Computed values

| compound | space group | system | theory | defect formation energy of the +1 charge state for EF at the valence band edge [eV] | defect formation energy of the 0 charge state for EF at the valence band edge [eV] | defect formation energy of the -1 charge state for EF at the valence band edge [eV] | defect formation energy of the -2 charge state for EF at the valence band edge [eV] | defect formation energy of the -3 charge state for EF at the valence band edge [eV] |
|---|---|---|---|---|---|---|---|---|
| Lu4 O12 Zr3 | P1, No. 1 | Nb atom occupying a Zr lattice site (Nb_Zr), Wyckoff position 1a at (0.39, 0.69, 0.86), chemical potentials most favourable to the defect | r2SCAN with HSE06 band edges | -3.82 | 0.35 | 5.34 | 10.64 | 16.00 |